{"formula": "Ba2Pd4AgGe3", "sg": "P-4m2", "xc": "r2SCAN", "permittivity at 633 nm (ε1)": -7.1, "permittivity at 633 nm (ε2)": 12}